Calculated properties

According to r2SCAN0, the Na2LiRh3O6 (010) surface [C2/m, #12] (film 14.1 angstroms in thickness) (remark: doubtful: the step to a band edge, which was taken from another method's bands, may not hold here) has a calculated band-gap energy of 2.18 eV. At the RPBE level, the tetragonal ZrO2 (100) surface (film 10.8 angstroms in thickness) shows a calculated lowest direct band-gap energy E_dir of 3.585 eV. When ZrO2 (tetragonal, P42/nmc) is measured, the smallest direct gap is 5.87 eV (film, nanostructure, 5 nm layers in Al2O3 nanolaminate, Al2O3 absorption subtracted, optical transmission and reflection). At the HSE06@PBE level, the (11-20) surface of CdZn2S2Se [P3m1] (5.9 Å film) shows a calculated band-gap energy of 2.98 eV. At the r2SCAN level, Sn2PbO4 [P4_2/mbc, #135] shows a hole effective mass (harmonic mean over directions) of 0.977 m_0, a G_VRH of 17.01 GPa, an E_VRH of 46.01 GPa, an elastic constant C11 of 57.44 GPa, an elastic constant C12 of 51.86 GPa and an elastic constant C13 of 33.22 GPa.